Simulation summary

With r2SCAN+rVV10, we obtain for a neutral S atom on Si's site in Br-covered Si(001)-2×1 (2.36 nm² cell) (remark: this method missed its lab check; the dopant has lost some of that site's bonds) a ΔE(9→2), negative when favorable of -0.26 eV.
Calculations on a neutral N atom on Si's site in biaxially strained (+1.5%) clean Si(001)-(2×1) (2.44 nm² cell) with r2SCAN+rVV10 (remark: this method missed its lab check; includes a rearrangement of the surface; the dopant has lost some of that site's bonds) yield a ΔE(9→2), negative when favorable of -1.00 eV.